BiSb3Te6, sheet | HSE06@PBE | computed minimum direct band gap 1.269 eV
In2S3 [R-3c] | PBE+D3 | computed minimum direct band gap 0.759 eV; vs expt.: In2S3 (β, tetragonal, spinel type, I41/amd): smallest direct gap = 2.03 eV
ordered In₀.₅Ga₀.₅Te, atomically thin sheet | HSE06 hybrid DFT | computed minimum direct band gap 2.168 eV
MgSnO2 [P4mm] | GW (G₀W₀@PBE) | computed minimum direct band gap 2.829 eV